DFT results

CrTi2O6 in I41md / r2SCAN+U / volumetric mass density 4.42 g/cc / E_hull (compound itself excluded from the hull) 46 meV atom⁻¹ / DOS(EF) 0.17 per eV per atom
Fe3 Sn1 in Pmmn / DFT (r2SCAN) / volumetric mass density 8.39 g/cc / E_hull (compound itself excluded from the hull) 115 meV atom⁻¹ / atomisation energy per atom 4.20 eV/atom / DOS(EF) 0.49 per eV per atom
AcPtBi in P63/mmc / DFT (r2SCAN) / volumetric mass density 12.17 g/cc / E_hull (compound itself excluded from the hull) 8 meV atom⁻¹ / atomisation energy per atom 4.89 eV/atom / DOS(EF) 0.16 per eV per atom
Ga2 O6 Ti1 Zn1 in P2₁/c / DFT (r2SCAN) / volumetric mass density 5.36 g/cc / E_hull (compound itself excluded from the hull) 64 meV atom⁻¹ / atomisation energy per atom 5.23 eV/atom
YCo3Ti2N4 in R-3m / DFT (r2SCAN) / volumetric mass density 6.02 g/cc / E_hull (compound itself excluded from the hull) 380 meV atom⁻¹ / atomisation energy per atom 5.51 eV/atom / DOS(EF) 0.44 per eV per atom
B3 Y4 in Pmm2 / DFT (r2SCAN) / volumetric mass density 4.58 g/cc / E_hull (compound itself excluded from the hull) 30 meV atom⁻¹ / atomisation energy per atom 5.38 eV/atom / DOS(EF) 0.49 per eV per atom
Li1 Ni1 O2 in Cc / r2SCAN+U / volumetric mass density 4.78 g/cc [lab value: Li1 Ni1 O2 (R-3m): density 4.8 g/cm³]
Co2Al2S5 in R3m / r2SCAN+rVV10 / volumetric mass density 3.51 g/cc / E_hull (compound itself excluded from the hull) 25 meV atom⁻¹ / atomisation energy per atom 4.56 eV/atom
Cu3As2 in P-421m / r2SCAN+rVV10 / volumetric mass density 6.90 g/cc / E_hull (compound itself excluded from the hull) 30 meV atom⁻¹ / atomisation energy per atom 3.67 eV/atom / DOS(EF) 0.41 per eV per atom
Cd1 Hf2 O5 in Cmcm / DFT (r2SCAN) / volumetric mass density 7.95 g/cc / E_hull (compound itself excluded from the hull) 51 meV atom⁻¹ / atomisation energy per atom 6.61 eV/atom
Ba1 Se5 Ti2 in P2₁/m / DFT (r2SCAN) / volumetric mass density 5.11 g/cc / E_hull (compound itself excluded from the hull) 17 meV atom⁻¹ / atomisation energy per atom 4.58 eV/atom / DOS(EF) 0.21 per eV per atom
Br7 Cr1 In1 in P-1 / r2SCAN+U+rVV10 / volumetric mass density 4.58 g/cc / E_hull (compound itself excluded from the hull) 11 meV atom⁻¹
Er2 S5 Ti1 in P2₁/m / r2SCAN+rVV10 / volumetric mass density 5.37 g/cc / E_hull (compound itself excluded from the hull) 100 meV atom⁻¹
Br3 Co1 Er3 in I4₁32, no spin / r2SCAN+rVV10 / volumetric mass density 7.57 g/cc / DOS(EF) 0.376 per eV per atom
C1 Fe1 O4 Tl1 in Pbcm / r2SCAN+U / volumetric mass density 5.80 g/cc / E_hull (compound itself excluded from the hull) 68 meV atom⁻¹
Ge1 O3 Ti2 in C2 / r2SCAN+U / volumetric mass density 4.45 g/cc / E_hull (compound itself excluded from the hull) 148 meV atom⁻¹
Al3 Fe1 Mn1 Si1 in P4₂/mnm, no spin / DFT (r2SCAN) / volumetric mass density 4.99 g/cc / atomisation energy per atom 4.11 eV/atom
Ge1 S1 Te1 in P2₁/c / r2SCAN+rVV10 / volumetric mass density 4.42 g/cc / E_hull (compound itself excluded from the hull) 4 meV atom⁻¹ / atomisation energy per atom 3.43 eV/atom [lab value: Ge1 S1 Te1 (α): density 5.1 g/cm³]
AgCo2O4 in Imma / r2SCAN+U / volumetric mass density 6.74 g/cc / E_hull (compound itself excluded from the hull) 127 meV atom⁻¹ / DOS(EF) 0.17 per eV per atom
As4 Cr1 Mg5 in P3m1 / r2SCAN+rVV10 / volumetric mass density 3.89 g/cc / E_hull (compound itself excluded from the hull) 65 meV atom⁻¹ / atomisation energy per atom 3.15 eV/atom / DOS(EF) 0.14 per eV per atom
B1 O6 Pd1 Ta1 in P2/c / DFT (r2SCAN) / volumetric mass density 7.19 g/cc / E_hull (compound itself excluded from the hull) 44 meV atom⁻¹ / atomisation energy per atom 5.98 eV/atom
CrCoAl2 in P4/mmm / DFT-PBEsol / volumetric mass density 5.51 g/cc / E_hull (compound itself excluded from the hull) 111 meV atom⁻¹ / DOS(EF) 0.59 per eV per atom
Cu1 La3 O5 in P-1 / r2SCAN+rVV10 / volumetric mass density 6.21 g/cc / E_hull (compound itself excluded from the hull) 49 meV atom⁻¹ / atomisation energy per atom 6.62 eV/atom
B2 Ga1 Mn2 in Cmmm / DFT (r2SCAN) / volumetric mass density 6.72 g/cc / atomisation energy per atom 4.62 eV/atom / DOS(EF) 0.294 per eV per atom
Ge1 La2 Te4 in Cc / r2SCAN+rVV10 / volumetric mass density 6.33 g/cc / E_hull (compound itself excluded from the hull) 139 meV atom⁻¹ / atomisation energy per atom 4.49 eV/atom
Ge1 Nb1 O4 in I4₁md / DFT (r2SCAN) / volumetric mass density 5.98 g/cc / E_hull (compound itself excluded from the hull) 110 meV atom⁻¹ / atomisation energy per atom 5.87 eV/atom
O4 Sr1 Y2 in Pnma / DFT (r2SCAN) / volumetric mass density 5.35 g/cc / E_hull (compound itself excluded from the hull) -11 meV atom⁻¹ / atomisation energy per atom 6.68 eV/atom [lab value: density 5.28 g/cm³ (ceramic, 298 K, bulk density of sintered sample, 98.8% dense)]
Ni1 Pt1 S4 Zn2 in P4₂nm / r2SCAN+rVV10 / volumetric mass density 5.74 g/cc / atomisation energy per atom 3.99 eV/atom / DOS(EF) 0.061 per eV per atom
In3 O3 Y1 in P3 / DFT (r2SCAN) / volumetric mass density 6.36 g/cc / E_hull (compound itself excluded from the hull) 50 meV atom⁻¹ / atomisation energy per atom 4.83 eV/atom / DOS(EF) 0.13 per eV per atom
Se3 Ti1 in P2₁/m / r2SCAN+rVV10 / volumetric mass density 5.44 g/cc / atomisation energy per atom 4.22 eV/atom
Hf3 Mo1 N6 in P-62m / DFT (r2SCAN) / volumetric mass density 8.02 g/cc / E_hull (compound itself excluded from the hull) 246 meV atom⁻¹ / atomisation energy per atom 6.54 eV/atom
MnO2 in Pa-3 / r2SCAN+U / volumetric mass density 5.61 g/cc / E_hull (compound itself excluded from the hull) 162 meV atom⁻¹ [lab value: MnO2 (pyrolusite, P42/mnm): density 5.026 g/cm³ (specific gravity)]